First-principles data

monoclinic ZrO₂, Sr_{Zr}-Hᵢ associate, q = -1 by r²SCAN -> atoms-in-molecules (AIM) charge of one zirconium atom 4.4 Å from the defect's center 2.65 e
c-BN, C_{N}-Si_{B} associate, charge 0, atom: C with 3 B at 1.55 Å and 1 Si at 1.69 Å, part of the defect by r²SCAN -> ground-state q_Bader(C) -2.63 e
wet-chemical oxidation of the Si-Si bond in the silicon model cluster Si(OH)₃-Si(OH)₃ by aqueous HO₂⁻, 3 additional explicit water molecules, 1 M etchant, stepwise oxidation by ωB97M-V/SMD//B3LYP-D4 (remark: this method missed its lab check) -> gas-phase electronic contribution to ΔG‡ at 25 °C 34.9 kJ/mol, solvation contribution to the Gibbs free energy of activation (implicit solvent, 25 °C) -0.2 kJ/mol, zero-point energy contribution to the Gibbs free energy of activation at 25 °C -7.9 kJ/mol, thermal enthalpy term in the activation free energy at 25 °C 2.2 kJ/mol, −TΔS‡ at 25 °C -3.7 kJ/mol
amorphous In-Ga oxide (In:Ga = 2:1), O atom (bonded to 3 In; 2.97 Å from the defect) at an O vacancy holding one H (charge +1; as H on metal; the missing O was bonded to 2 In and 1 Ga; nearest metals Ga at 2.0 Å, In at 2.1 Å, In at 2.2 Å, In at 3.4 Å and In at 3.6 Å) by r²SCAN (remark: such values missed their lab check; a learned potential made the glass; includes a lasting rearrangement of the glass) -> ¹⁷O quadrupole coupling constant (C_Q) 6.03 MHz, EFG asymmetry parameter η 0.47
amorphous InGaZnO4, O atom (of a hydroxyl; neighbours Ga at 1.88 Å (which has 4 O), In at 2.23 Å (6 O); H at 0.992 Å; 0.99 Å from the defect) at interstitial H (charge +1; as a hydroxyl; nearest metals Ga at 2.5 Å, Ga at 2.5 Å, In at 2.8 Å, In at 2.8 Å and Ga at 3.2 Å), 1 eV broadening, energy scale calibrated to ZnO's measured peak by r2SCAN with half a core hole (remark: not checked against measurements; a learned potential made the glass; includes a lasting rearrangement of the glass) -> O K-edge absorption intensity at the top of peak 1 of 3 (as a cross section) 0.64 Mb, absolute height of the 2nd of 3 peaks in the oxygen K-edge absorption spectrum 1.51 Mb, O K-edge XANES intensity at the top of peak 3 of 3 (as a cross section) 0.57 Mb
amorphous Ga-Zn oxide (Ga:Zn = 2:1), O atom (bonded to 2 Ga and 1 Zn; 3.73 Å from the defect) at an O vacancy holding one H (charge -1; as H on metal; the missing O was bonded to 2 Ga and 2 Zn; nearest metals Ga at 1.6 Å, Ga at 2.1 Å, Zn at 2.4 Å, Zn at 3.3 Å and Zn at 3.4 Å) by r²SCAN (remark: not checked against measurements; a learned potential made the glass; metals trap two of the electrons; includes a lasting rearrangement of the glass; without the cell's charged background, about 0.2 eV higher per unit of positive charge; with the core hole its sign may differ) -> initial-state chemical shift of the O 1s binding energy from its mean in the defect-free film 0.17 eV, initial-state chemical shift of the O 1s XPS binding energy from the same atom's defect-free value -0.12 eV
an O vacancy with added N near the interface of amorphous SiO2 on amorphous InGaZnO4 (model 2), 0.5 Å into the amorphous InGaZnO4 from interface 1 by HISS (remark: one site in one model; includes a wider rearrangement of the stack; a lower structure may be missing; an unsure charge correction; not checked against measurements) -> DFT reaction energy of passivation against N₂ molecules, E_F at mid-gap in amorphous InGaZnO₄ (negative values exothermic) 1.46 eV, defect passivation energy using NH₃ precursor, 3/2 H₂ released, mid-gap Fermi level of amorphous InGaZnO₄ (negative = energy released) 2.69 eV
amorphous Si₃N₄ with surface concentrations [F] = 4.3 nm⁻² and [NH] = 4.3 nm⁻², etch step (*N)SiF3 + HF(g) + H2O(g) → *NH + H2O(g) + SiF4(g) (HF breaking the last Si-N back bond, with H2O as the proton's relay; once the site has reacted with 2 HF), Si site with initial Si-F bond lengths of 1.57, 1.57 and 1.58 Å and Si-N of 1.68 Å, cleavage of the 1.68 Å bond, 1.16 nm² surface cell by transition-state theory on r2SCAN+rVV10 (remark: this method missed its lab check on barriers; a higher saddle may lie on the way; its edge-sharing tetrahedra may be unusually reactive; one patch of a glass that a learned potential made; one site of one small amorphous model; the reference surface relaxed to a lower form; the surface is metastable, as it has a lower form) -> log₁₀ of the surface reaction rate constant k (s⁻¹) from the adsorbed state at 25 °C -6.5, log₁₀ of the surface reaction rate constant k (s⁻¹) from the adsorbed state at 250 °C 0.4, log₁₀ of the surface reaction rate constant k (s⁻¹) from the adsorbed state at 600 °C 4.1
anatase TiO₂, Mn_{Ti} center, charge -1, spin 2, about D2d symmetry, nucleus: Ti with 6 O at 1.92 to 2.02 Å, 3.02 Å from the atom with the most spin, mean of 4 alike by PBEsol on HSE06 geometries -> site spin magnetisation (Voronoi-cell integration) 0.022 electrons
Ge(111), with one H on each top Ge atom, etch step (*Ge)GeHF2 + HF(g) + H2O(g) → *GeH + GeHF3(g) + H2O(g) (HF breaking the last Ge-Ge back bond, with H2O as the proton's relay), 1.25 nm² cell by r2SCAN+rVV10 -> outward dipole moment of the cell at the TS relative to the unreacted surface 0.04 e Å, q_Hirshfeld(reacting F, TS) -0.26 e, q_Hirshfeld(reacting O, TS) -0.14 e, post-reaction outward dipole of the simulation cell minus that of the pre-reaction surface (any gas-phase product excluded) 0.27 e Å
hydroxylated monoclinic HfO2(001), with 7.6 bridging OH per nm², then modified (OH replaced by Br: 0.9 per nm²), recoil ejection of Br from the surface, PKA: outermost Br with 1 Br–Hf bond to the surface, E_PKA = 5.766 eV, direction: outward normal, cell: 1.06 nm², temperature: 0 K, one trajectory by r2SCAN molecular dynamics -> force on Br at 14.8 fs (positive back toward the surface) 1.24 eV/Å, force on Br at 28.3 fs (positive back toward the surface) 1.29 eV/Å, force on Br at 43.3 fs (positive back toward the surface) 1.13 eV/Å, force on Br at 59.8 fs (positive back toward the surface) 0.95 eV/Å, force on Br at 77.8 fs (positive back toward the surface) 0.80 eV/Å
amorphous Ta3N5, reaction Ta-N + NH3 → Ta-NH2 + H-N of one molecule with one Ta-N bond, at one 2.04 Å bond picked as typical, with the attacked Ta bonded to 6 N, and the leaving N to 4 Ta at angles of 99°, 112° and 127° to the bond by r2SCAN on r2SCAN+rVV10 geometries (remark: not checked against measurements; a learned potential made the glass; other bonds change too; the search is unsure in glasses with a metal) -> energy of the pre-reaction complex relative to the gas-phase molecule and the bare glass -0.22 eV
clean (111)-oriented Cu₂O surface, N atom (bonded to 2 C and Hf, and to Cu of the surface; one of 2 alike) of intact adsorbed HfCp(NMe2)3, at a coverage of 0.81/nm² by PBEsol ΔSCF on r2SCAN+rVV10 geometries (remark: not checked against measurements; another termination may be more stable; the surface is metastable, as it has a lower form; partly dissociated, with a bond stretched by over 18%) -> N 1s CLS referenced to N bonded to 2 C and Hf in free CpHf(NMe2)3, average of 3 like atoms 0.34 eV
gas-phase dissociative electron attachment e⁻ + Co(acac)(C2H4) → Co(acac)⁻ + C2H4, acac: acetylacetonato by PBE0-D3(BJ)//ωB97X-D3(BJ) (remark: not checked against measurements) -> thermochemical onset at 0 K 1.32 eV
Os [P63/mmc], free-standing 1.08 nm thick (0001) film, 5 atomic layers, with 7.7 F atoms/nm² adsorbed in an ordered layer on the top face, 300 K, current along [1-100] by r²SCAN (remark: not checked against measurements) -> Sharvin conductance per unit width 17.6 G₀/nm, Sharvin conductance per unit cross section G_Sh/A 1.26 ×10¹⁵ S/m², ratio of ballistic conductance per cross-sectional area to that of the bulk 1.12, bulk-normalized conductivity (CRTA, same τ as bulk) 0.802, ballistic conductance relative to the clean film along the same crystal direction 0.809
non-crystalline In–Ga–Zn oxide with [In]:[Ga]:[Zn] = 3:2:1, O atom (bonded to 1 In, 1 Ga and 1 Zn; 3.36 Å from the defect) at an O vacancy with one H 2.0 Å away (charge -1; as H on metal; the missing O was bonded to 3 In and 1 Ga; the metals nearest to the vacant site are Ga at 1.8 Å, In at 1.8 Å, In at 2.2 Å, In at 2.4 Å and Ga at 3.8 Å) by HSE06 on r2SCAN geometries (remark: such values missed their lab check; a learned potential made the glass; it may ionize in a larger cell; metals trap two of the electrons, and in HSE06 such forms are almost never as stable as charge +1) -> ¹⁷O quadrupole coupling constant (C_Q) 3.96 MHz
uncovered (111) face of aluminum, band of the skeletal bend at C bonded to Al and O (mixed with the skeletal bend at Al bonded to 9 Al and C; motion of the slab's own bonds; one mode per cell) at the reacting site after the step Mo(CO)6 → Mo(CO)5* + CO*, cell covering 1.1 square nanometres by r2SCAN+rVV10 (remark: the product may have lower forms) -> relative contribution of the named vibration to the band 61 %
an O vacancy with 2 N in place of 2 O beside it near the interface of monoclinic HfO2(001) on amorphous SiO2, 0.2 Å into the monoclinic HfO2 from interface 1 by HSE06 (remark: one site in one model; the defect moves or rebonds away from this site; includes a wider rearrangement of the stack; not checked against measurements) -> passivation reaction energy (negative if exothermic) exchanging atoms with N2 molecules and O2 molecules (Fermi level at mid-gap of monoclinic HfO2) 9.07 eV
clean Pt(111) single-crystal surface, ordered monolayer of the phosphonic acid C10H6F17O3P (R-PO(OH)2 → RPO3* + H2, R = 1H,1H,2H,2H-perfluorodecyl) by rev-vdW-DF2 (remark: this kind of calculation missed its lab check) -> most favourable monolayer density in terms of energy per molecule (of 2.5, 3 and 3.75) 3.00 molecules/nm²
non-crystalline In–Ga–Zn oxide with [In]:[Ga]:[Zn] = 5:1:6, Zn atom (neighbours O at 1.93, 1.95 and 1.96 Å; H at 1.73 Å; nearest metal Zn at 3.00 Å; 1.73 Å from the defect) at an O vacancy holding one H (charge -1; as H on metal; the missing O was bonded to 2 In and 2 Zn; nearest metals Zn at 2.0 Å, In at 2.0 Å, Zn at 2.2 Å, In at 2.4 Å and Zn at 3.1 Å) by r²SCAN (remark: not checked against measurements; a learned potential made the glass; it may ionize in a larger cell; metals trap two of the electrons, and in HSE06 such forms are almost never as stable as charge +1; without the cell's charged background, about 0.2 eV higher per unit of positive charge; with the core hole its sign may differ) -> initial-state chemical shift of the Zn 1s binding energy from its mean in the defect-free film 0.38 eV, initial-state chemical shift of the Zn 1s XPS binding energy from the same atom's defect-free value 0.35 eV
wet-etch reaction in which aqueous NH₂O⁻ breaks the Ge-Ge bond of germanium modeled as a Ge(GeH₃)₃-GeH₃ cluster, direct mechanism with no adduct intermediate, 3 additional explicit waters, etchant concentration 1 mol/L by LC-ωPBE-D3(BJ)/SMD//B3LYP-D4 (remark: this method missed its lab check; no saddle was found, so a constrained structure stands in for it) -> Gibbs free energy of the first transition state (Ge-O bond formation and Ge-Ge bond cleavage) relative to the separated reactants at 25 °C 111.3 kJ/mol
(001)-oriented polar orthorhombic ZrO₂ (space group Pca2_1) between short-circuited titanium-terminated TiN(111) electrodes, 8 cation planes thick, rock-salt TiN strained to fit the film, abrupt single-domain model, polarization counted from cubic fluorite, with 1/2 O removed for each outermost cation at its top interface, polarized away from the top interface by RPBE on r2SCAN+rVV10 geometries (remark: the same calculation in HSE06 missed its lab check) -> electron Schottky barrier height with polarization pointing away from the interface 0.72 eV, n-type Schottky barrier with polarisation pointing towards the interface 0.55 eV, hole Schottky barrier height with polarization pointing away from the interface 3.27 eV, p-type Schottky barrier with polarisation pointing towards the interface 3.43 eV
amorphous In-Ga mixed oxide with a molar In-to-Ga ratio of 1:1, In atom (bonded to 6 O; 3.61 Å from the defect) at interstitial H (charge -1; as H on metal; nearest metals Ga at 1.8 Å, In at 1.9 Å, In at 3.0 Å, In at 3.6 Å and In at 3.7 Å) by HSE06 on r2SCAN geometries (remark: such values missed their lab check, which had only other elements; a learned potential made the glass; usually not the lowest form at this charge; includes a lasting rearrangement of the glass) -> ¹¹⁵In C_Q 254 MHz
hexagonal AlN [P6₃mc], brittle cleavage parallel to the (101̄4) crystallographic plane, wz, cut across an interplanar spacing of 0.38 Å, Al outermost on each side by r²SCAN (remark: on a k-mesh that may miss the band edges) -> theoretical band-gap energy at an unrelaxed cleavage opening of 0.15 Å 4.85 eV, theoretical band-gap energy at an unrelaxed cleavage opening of 0.3 Å 4.32 eV, theoretical band-gap energy at an unrelaxed cleavage opening of 0.45 Å 3.64 eV, theoretical band-gap energy at an unrelaxed cleavage opening of 0.6 Å 2.94 eV, theoretical band-gap energy at an unrelaxed cleavage opening of 0.8 Å 2.06 eV, theoretical band-gap energy at an unrelaxed cleavage opening of 1.05 Å 1.09 eV
gaseous AlMe(OH2), name: aqua(methyl)aluminium by binary-encounter-Bethe (BEB) theory on Hartree-Fock orbitals with an ωB97M-V threshold (remark: this method missed its lab check) -> peak value of the total electron ionisation cross-section Q_ion 9.79 Å²
amorphous In-Ga-Zn oxide (In:Ga:Zn = 4:1:1), In atom (bonded to 5 O; 3.02 Å from the defect) at interstitial H (charge +1; as a hydroxyl; nearest metals Ga at 2.7 Å, In at 2.7 Å, In at 2.8 Å, In at 2.9 Å and In at 3.0 Å) by HSE06 on r2SCAN geometries (remark: such values missed their lab check, which had only other elements; a learned potential made the glass; includes a lasting rearrangement of the glass) -> ¹¹⁵In C_Q 235 MHz
4H-SiC, Hg_{Si} center, 4H polytype, charge -1, spin 1/2, on the hexagonal site of Si, about C1 symmetry, nucleus: Si with 4 C at 1.85 to 1.90 Å, 5.01 Å from the atom with the most spin by DD-PBE0 on HSE06 geometries (remark: rough, as it's sensitive to the k-mesh; the isotropic part lacks core polarization) -> isotropic ²⁹Si hyperfine parameter A_iso 14.2 MHz, anisotropic ²⁹Si hyperfine constant b (A∥ = a + 2b) -1.47 MHz
non-crystalline In–Ga–Zn oxide with [In]:[Ga]:[Zn] = 1:3:6, O atom (bonded to 1 Ga and 2 Zn; 2.86 Å from the defect) at an O vacancy holding one H (charge +1; as H on metal; the missing O was bonded to 1 Ga and 2 Zn; nearest metals Zn at 1.8 Å, Ga at 1.8 Å, Ga at 2.8 Å, Zn at 2.9 Å and Zn at 3.4 Å) by r²SCAN (remark: such values missed their lab check; a learned potential made the glass) -> ¹⁷O quadrupole coupling constant (C_Q) -3.53 MHz, EFG asymmetry parameter η 0.71
elementary step SiH₂OC(CH₃)(CHC(CH₃)(O))(ads) → acac(ads) + SiH₂(ads) on the Ir(100) surface, acac: acetylacetonate by r2SCAN+rVV10//rev-vdW-DF2 (remark: the same calculation in rev-vdW-DF2 missed its lab check; the saddle is mainly another motion than the bond's breaking; further bonds break past the saddle) -> energy barrier for the surface reaction from the adsorbed initial state 0.22 eV
clean AlN(0001) slab with Al adatoms in 2×2 periodicity, neutral As atom on N's site, calculated in a cell of 1.00 square nanometers by r2SCAN+rVV10 -> mean length of the As atom's bonds to the host (in the sixth atomic layer) 2.38 Å
reaction 1/3 [CuCl]3(g) + 1/2 HCHO(g) → Cu(s) + 1/2 CO(g) + HCl(g) by ωB97M-V with measured sublimation enthalpies (remark: this method missed its lab check) -> change in enthalpy on reaction, ΔH, at 298 K -0.04 eV
β-Ga₂O₃ [C2/m], Zn_{Ga} center, on Ga bonded to 4 O at 1.84 Å on average, magnetization 1 μB per cell at charge 0 and 0 μB per cell at charge -1, not the lowest-energy form at charge -1 by r²SCAN (remark: such barriers missed their lab check, and real ones can be far lower) -> classical electron-capture energy barrier from the crossing of the configuration-coordinate curves, initial charge 0 1.66 eV